Compound & Space group & Functional & Result \\
\hline
Ba4As2ICl & P2/m, No. 10 & r2SCAN+rVV10 shifted to the HSE06 gap & computed energy difference ΔE (absorption onset minus band gap) 0.10 eV; photon energy at which the direct absorption coefficient reaches 10 μm⁻¹ 2.44 eV; direct-transition absorption coefficient α(589 nm) 7.0 per μm; theoretical maximum power conversion efficiency of a 0.5 μm thick solar cell from direct absorption 26.6 % \\
lithium lead cadmium bromide (Li2PbCdBr6) & R3, No. 146 & r2SCAN+SOC & spin splitting of the valence band 96 meV; CB spin splitting 96 meV; linear spin-splitting coefficient of the conduction band 0.41 eV Å \\